{"compound": "amorphous In-Zn oxide (In:Zn = 1:3)", "system": "O atom (bonded to 4 Zn; 3.00 Å from the defect) at interstitial H (charge +1; as a hydroxyl; nearest metals Zn at 2.2 Å, Zn at 2.3 Å, Zn at 2.5 Å, Zn at 2.7 Å and Zn at 2.7 Å)", "method": "HSE06 on r²SCAN geometries", "remark": "such values missed their lab check; a learned potential made the glass", "¹⁷O NMR quadrupolar coupling parameter C_Q [MHz]": -1.25}
{"compound": "pre-reactive complex for gas-phase ligand exchange between Al(CH3)2Cl and SiH(CH3)3 to form AlH(CH3)2 and SiCl(CH3)3", "system": "spin singlet", "method": "ωB97X-D3(BJ)", "entropy relative to the separated reactants at 298 K and 1 bar [J/(mol K)]": -153.4, "length of the additional Al-Si bond between the two reactants [angstrom]": 3.18, "order of the additional aluminum-silicon bond between the two reacting species from Mayer analysis": 0.12, "q_Hirshfeld (first reactant fragment) [e]": -0.17}
{"compound": "zinc-blende CdTe", "space_group": "F-43m", "system": "Ag on Cd's site next to a vacancy of Te, charge +1, atom: Cd with 3 Te at 2.76 to 2.77 Å, 3.5 Å from the defect", "method": "HSE06 ΔSCF on r²SCAN geometries", "remark": "such values missed their lab check, which had only other elements", "Cd 3d BE shift vs. pristine crystal [eV]": 0.78}
{"compound": "Ba-substituted m-phase Hf0.5Zr0.5O2 (P21/c) with a Ba cation fraction of 6.25% and a compensating O-vacancy fraction of 3.12%", "system": "in-plane cell vectors of the polar phase's (001) plane scaled by -2% biaxial strain, own orientation of lowest energy, one special quasi-random Hf15Zr15Ba2O62 cell", "method": "HSE06 on r²SCAN+rVV10 geometries", "remark": "not checked against measurements", "relative energy (polar Pca2_1 film = 0) [meV per formula unit]": -25.7}
{"compound": "MoBr4(a) → MoBr3(a) + Br(a) on the Mo(110) surface with a preadsorbed oxygen density of 10.7 atoms/nm²", "system": "supercell area of 1.12 nm²", "method": "rev-vdW-DF2", "remark": "this method missed its lab check on clean surfaces' barriers; the layer has a lower arrangement that the search missed; the layer rearranges into a higher form than its reference, and a lower one may exist", "transition-state energy referenced to the vapor-phase reactant [eV]": -3.08}
{"compound": "amorphous In-Ga-Zn-O (In:Ga:Zn = 3:1:2)", "system": "O atom (bonded to 1 In, 1 Ga and 1 Zn; 3.26 Å from the defect) at interstitial H (charge -1; as a hydroxyl; nearest metals Zn at 2.4 Å, Zn at 2.5 Å, Ga at 2.9 Å, Ga at 3.2 Å and In at 3.3 Å)", "method": "LAK on r²SCAN geometries", "remark": "such values missed their lab check; a learned potential made the glass; it may ionize in a larger cell; metals trap two of the electrons, and in HSE06 such forms are almost never as stable as charge +1; includes a lasting rearrangement of the glass", "¹⁷O NMR quadrupolar coupling parameter C_Q [MHz]": 4.55}
{"compound": "perovskite BaTiO3 with 2 Sr for Ba and 2 Hf for Ti in 8 formula units", "system": "one quasi-random cell, stress-free, space group Cm, pseudocubic axes a ≤ b ≤ c", "method": "DFT (LDA)", "remark": "not checked against measurements; includes local shifts around the defects", "average a-axis polar displacement of titanium atoms [angstrom]": 0.049, "mean polar displacement Δ_Ti along b [angstrom]": 0.049, "average polar displacement of Ti along c [angstrom]": 0.151}
{"compound": "a-In-Ga-O (cation ratio In:Ga = 1:2)", "system": "O atom (bonded to 1 In and 2 Ga; 3.21 Å from the defect) at an O vacancy holding one H (charge -1; as H on metal; the missing O was bonded to 1 In and 2 Ga; nearest metals Ga at 1.6 Å, In at 1.7 Å, Ga at 2.1 Å, Ga at 3.2 Å and Ga at 3.8 Å)", "method": "DFT-r2SCAN", "remark": "such values missed their lab check; a learned potential made the glass; metals trap two of the electrons, and in HSE06 such forms are almost never as stable as charge +1", "¹⁷O NMR quadrupolar coupling parameter C_Q [MHz]": 4.61, "EFG tensor asymmetry": 0.52}
{"compound": "dissociation of adsorbed CH3CH2I into CH3CHI* and H* on Ru(0001) bearing 1.3 hexafluoroacetylacetonate per nm²", "system": "1.59 nm² cell, hfac: hexafluoroacetylacetonate", "method": "r²SCAN+rVV10//rev-vdW-DF2", "remark": "the same calculation in rev-vdW-DF2 missed its lab check on clean surfaces' barriers; only an estimate, as no saddle converged; further bonds break past the saddle", "energy barrier for the surface reaction from the adsorbed initial state [eV]": 0.63, "activation energy of the reverse reaction from the separately adsorbed products [eV]": 0.96}
{"compound": "clean diamond(100) in the symmetric-dimer (2×1) structure", "system": "C atom (in C4H12NSi; bonded to 3 H and N; one of 2 alike) of reacted SiMe3(NMe2) (split into C4H12NSi (on C) and CH3 (on C)), adsorbate coverage of 0.99 per nm²", "method": "r²SCAN+rVV10", "remark": "other products may be lower", "d_min(C–H) [angstrom]": 1.09, "maximum C–H bond length [angstrom]": 1.10, "C-N bond distance [angstrom]": 1.46, "Δz above the uppermost heavy atom of the adsorbate-free surface [angstrom]": 2.8}
{"compound": "silicon carbodiimide nitride (Si2CN4)", "space_group": "#41", "system": "ruthenium-on-silicon substitution, atoms exchanged with reservoirs of the pure elements", "method": "rev-vdW-DF2 with HSE06 band edges", "remark": "not checked against measurements", "formation energy ΔE_f with the Fermi level at the center of the bandgap [eV]": 6.32, "most stable charge state with the Fermi level at midgap [e]": 0.00}
{"compound": "bare RuAl(110)", "system": "ordered monolayer of the phosphonic acid C4H11O3P (R-PO(OH)2 → RPO3H* + ½ H2, R = butyl), 3.19 molecules per nm², 2 per cell", "method": "r²SCAN+rVV10 on rev-vdW-DF2 geometries", "remark": "this kind of calculation missed its lab check; r2SCAN+rVV10's magnetism here may be an artefact; such changes were mostly too negative", "ΔWF upon coating [eV]": -1.39}
{"compound": "the aqueous equilibrium [Ti(C6H7O7)(OH)(H2O)3]²⁺ ⇌ [Ti(C6H6O7)(OH)(H2O)2]⁺ + H2O + H⁺", "system": "ligand, in any protonation state: citrate", "method": "LC-ωPBE-D3(BJ)/SMD//B3LYP-D4 with no outer waters and a literature proton hydration energy", "remark": "the same calculation in ωB97M-V/SMD missed its lab check; the method's mean absolute error on like measurements is 4.1 log units", "acid dissociation constant (pKa) at 25 °C": -8.4}
{"compound": "perovskite BaZrO3 supercell of 8 formula units with 1 Zr replaced by Zn and another 2 by Ta", "system": "lowest-energy arrangement found, stress-free, space group P4/m, pseudocubic axes with a ≤ b ≤ c, single domain at 0 K, clamped strain", "method": "DFT-PBEsol", "remark": "the same calculation in r2SCAN+rVV10 missed its lab check", "isotropic average of the static dielectric tensor": 63.6, "static dielectric constant along a": 55.5, "static dielectric constant along b": 67.6, "c-axis static dielectric constant": 67.6}
{"compound": "a-In-Ga-O (cation ratio In:Ga = 1:5)", "system": "In atom (with a share of the trapped electrons; neighbours O at 2.12, 2.14, 2.17 and 2.29 Å; nearest metal Ga at 2.66 Å; 1.8 Å from the defect) at an O vacancy (charge 0; the missing O was bonded to 1 In and 2 Ga; nearest metals Ga at 1.5 Å, In at 1.8 Å, Ga at 2.3 Å, Ga at 3.2 Å and Ga at 3.4 Å)", "method": "r²SCAN ΔSCF", "remark": "not checked against measurements; a learned potential made the glass", "In 3d BE shift vs. mean In BE of the defect-free film [eV]": -0.19}
{"compound": "gallium(III) phosphide (GaP)", "system": "pair made of a vacancy on the phosphorus sublattice and a nitrogen-on-phosphorus substitution, Cs-symmetric defect, net charge +3", "method": "HSE06 at r²SCAN's lattice", "d_min(N–Ga) at the defect (64-atom host supercell, 1 k-point) [angstrom]": 1.944}
{"compound": "bare Si0.5Ge0.5(100), with buckled dimers (p(2×2))", "system": "C atom (in C8H13Pt; bonded to 3 H and Pt; C-Pt 2.01 Å) of reacted Pt(MeCp)Me3 (split into C8H13Pt (on Ge and Si) and CH3 (on Si)), coverage 0.82 per nm²", "method": "r²SCAN ΔSCF on r²SCAN+rVV10 geometries", "remark": "not checked against measurements; one random arrangement of the alloy; other products may be lower", "initial-state part of the C 1s shift (relative to C bonded to 3 H and Pt in gaseous Pt(MeCp)Me3) [eV]": 2.08}
{"compound": "monoclinic ZrO2", "space_group": "P21/c", "system": "F on O's site next to Sr on Zr's site, in its lowest form at each charge", "method": "DFT-HSE06", "remark": "not checked against measurements", "min eig(P_ij), elastic dipole tensor, q = -1, E_F − E_VBM = 0 (positive for expansion) [eV]": 11.4, "intermediate principal value of the elastic dipole tensor (positive = expansive) for charge state -1, Fermi level at the VBM [eV]": 15.7, "P_max(q = -1, E_F = E_VBM), largest eigenvalue of the elastic dipole tensor (positive = expansion) [eV]": 23.1}
{"compound": "reaction Ni(dmap)2* → Ni(CH3N(CH3)CH2C(CH3)O)(dmap)* + H* on Ni(111)", "system": "dmap: 1-dimethylamino-2-propoxide", "method": "r²SCAN+rVV10//rev-vdW-DF2", "remark": "this method puts whole depositions too far uphill", "ΔE_rxn (species adsorbed separately) [eV]": -0.34}
{"compound": "an O vacancy with added 2 F near the interface of amorphous ZrO2 on amorphous Al2O3", "system": "0.1 Å into the amorphous Al2O3 from interface 1", "method": "DFT-r2SCAN", "remark": "one site in one model; the defect moves or rebonds away from this site; its depth differs with its charge; not checked against measurements", "total binding energy with respect to 2 isolated F atoms (positive = stable), Fermi level at the a-ZrO2 conduction band edge [eV]": 12.10}
{"compound": "Nb3B4", "space_group": "#71", "method": "DFT-r2SCAN", "remark": "not checked against measurements", "Nb-p fraction of the projected DOS at the Fermi energy [%]": 1, "Nb d-orbital share of the PDOS at E_F [%]": 84, "B-s fraction of the projected DOS at the Fermi energy [%]": 1, "B-p fraction of the projected DOS at the Fermi energy [%]": 14}
{"compound": "GaN(10-10) with all Ga on-top sites singly occupied by NH2 and all N on-top sites by H", "system": "band of the symmetric N-H stretch of weakly hydrogen-bonded NH2 bonded to Ga (2 modes per cell) at the reacting site before the step N-H* + SiMe3(NMe2) → N-SiMe3* + HNMe2, 1.0 nm² surface cell", "method": "rev-vdW-DF2", "intensity-weighted centroid of the harmonic frequencies [cm⁻¹]": 3285}
{"compound": "4H-SiC(11-20) slab with the remaining surface sites capped by H atoms", "system": "reaction SiH3CH3(g) → SiH2CH3* + H* (dissociative adsorption; SiH2CH3 goes to the C atom and H to the Si atom) at two bonded surface atoms (bare Si and bare C), cell area 1.07 nm²", "method": "r²SCAN+rVV10", "remark": "charges from the smooth valence density", "Q_Bader (gas-derived atoms, transition state) [e]": -0.06, "Q_Bader (gas-derived atoms, adsorbed products) [e]": 0.02}
{"compound": "α-In2Se3-type monolayer of AlGaSSe2 with Se-Al-S-Ga-Se stacking from the bottom", "system": "polar form = the one with the fourfold metal at the bottom, this one polar too but AbBaC-stacked, on a lattice relaxed for itself", "method": "r²SCAN+rVV10", "remark": "not checked against measurements; the polar form has no barrier to reversal", "energy relative to the polar form [meV per 5-atom cell]": 1.84}
{"compound": "fluorinated α-Al2O3(0001), with 10.2 F per nm²", "system": "ligand transfer F* + SiCl(CH3)3 → Cl* + SiF(CH3)3, which hands Cl to a top Al atom (originally bonded to 2 O and 2 F), 1.37 nm² cell", "method": "r²SCAN+rVV10", "remark": "the starting site has a lower form", "Bader charge of the reacting Al atom in the activated complex [e]": 2.58, "Bader charge of the reacting F atom in the activated complex [e]": -0.89, "Bader charge of the reacting Si atom in the activated complex [e]": 2.88, "Bader charge of the reacting Cl atom in the activated complex [e]": -0.77}
{"compound": "α-cristobalite SiO2(101) with 4.9 single silanols per nm²", "system": "band of the symmetric Si-C stretch of CH3 bonded to Si (mixed with the symmetric Si-O stretch of O bonded to two Si; one mode per cell) at the reacting site before the step O-SiMe3* + SiH2Cl2 → O-SiH2Cl* + SiMe3Cl (earlier: SiMe3(NMe2) binds at O-H and loses NMe2 as HNMe2), 1.6 nm² cell", "method": "r²SCAN+rVV10", "remark": "such values missed their lab check in r2SCAN+rVV10; less sure, as it couples to atoms that were held", "harmonic frequency ω [cm⁻¹]": 600, "vibrational wavenumber in the harmonic approximation with hydrogen exchanged for deuterium [cm⁻¹]": 545}
{"compound": "a-HfOF2", "system": "ligand transfer F* + Al(CH3)3 → CH3* + AlF(CH3)2, which hands CH3 to a top Hf atom (originally bonded to 6 F), 1.39 nm² supercell", "method": "r²SCAN+rVV10", "remark": "one site of one small amorphous model", "C-Hf separation at the saddle point (bond formed in the reaction) [angstrom]": 2.28, "Al-F separation at the saddle point (bond formed in the reaction) [angstrom]": 1.78, "r(Al-C) at the TS, bond broken [angstrom]": 2.35, "r(F-Hf) at the TS, bond broken [angstrom]": 2.10, "lower bound on the barrier's imaginary frequency along the reaction coordinate at the transition state [cm⁻¹]": 31}
{"compound": "antipolar orthorhombic (Pbca) Hf0.25Zr0.75O2 with Sc on 12.5% of the cation sites and compensating vacancies on 3.12% of the O sites", "system": "stress-free, one quasi-random Zr21Hf7Sc4O62 cell", "method": "r²SCAN+rVV10", "remark": "not checked against measurements", "energy difference from the polar Pca2_1 phase, E − E(Pca2_1) [meV per formula unit]": -7.5}
{"compound": "polar orthorhombic HfO2 (space group 29) with cation-site Gd at 12.5% and compensating O vacancies on 3.12% of the O sublattice", "system": "(111) film, 0% biaxial strain, Hf28Gd4O62 SQS cell, single domain, axis 1 = long axis, axis 3 ∥ P (fluorite reference)", "method": "DFT-PBEsol", "remark": "not checked against measurements", "elastic stiffness C11 [GPa]": 320, "elastic stiffness C22 [GPa]": 366, "elastic stiffness C33 [GPa]": 368, "elastic stiffness C23 [GPa]": 129, "elastic stiffness C13 [GPa]": 111, "elastic stiffness C12 [GPa]": 140}
{"compound": "amorphous In-Ga-Zn-O (In:Ga:Zn = 2:1:2)", "system": "O atom (neighbours Ga at 1.85 Å (which has 4 O), Ga at 1.85 Å (4 O), In at 2.31 Å (5 O); 2.44 Å from the defect) at an O vacancy (charge 0; the missing O was bonded to 2 In and 2 Ga; nearest metals In at 1.9 Å, Ga at 2.1 Å, Ga at 2.2 Å, In at 2.4 Å and Zn at 2.9 Å)", "method": "r²SCAN with half a core hole", "remark": "such values missed their lab check; a learned potential made the glass; it may ionize in a larger cell", "O K-edge onset energy relative to that of the same atom in the defect-free cell [eV]": -0.29, "shift in the center of gravity of the O K-edge absorption relative to the same atom without the defect [eV]": -0.27}
{"compound": "N diffusion along the coincidence interface of Mo(110) with N-terminated TiN(111)", "system": "surface cell ratio 14:13, misorientation 0.8°, ε1 = 0.2% and ε2 = -2.7% in TiN", "method": "RPBE", "remark": "the same calculation in r2SCAN missed its lab check; an idealized interface", "energy of substitutional N above the most favourable N configuration there [eV]": 0.77, "excess energy of N on an interstitial site over the most favorable N configuration there [eV]": 0.00}
{"compound": "monoclinic HfO2", "space_group": "P21/c", "system": "Sc on Hf's site next to a vacancy of O, on the O site with 4 Hf neighbours at a mean 2.20 Å, net spin 1 μB at charge 0 and 0 μB at charge -1, in a metastable form at charge 0", "method": "DD-r²SCAN", "remark": "such barriers missed their lab check, and real ones can be far lower", "classical barrier for electron capture at charge state 0 (configuration-coordinate diagram) [eV]": 0.31, "electron capture barrier from Marcus theory (initial charge state 0) [eV]": 0.28}